First-principles data

## Cs3AsSe3 (P2_13)
HSE06+D3 results
cell volume per atom: 39.3 A^3/atom

## Sc3InO6 (R3)
DFT (r2SCAN) results
ε_inf: 4.35
minimum optical phonon frequency at q = 0: 168 cm⁻¹
highest zone-centre vibrational frequency including the LO shift: 701 cm⁻¹